{"compound": "BiTeF", "space_group": "R3̄m", "method": "HSE", "density ρ [g cm⁻³]": 7.464, "avg. NN distance r_NN [Å]": 2.782, "lattice parameter along the a axis [Å]": 4.287, "unit-cell parameter c [Å]": 29.83, "⟨d_NN⟩ (Bi site, 6-fold coordination) [Å]": 2.782}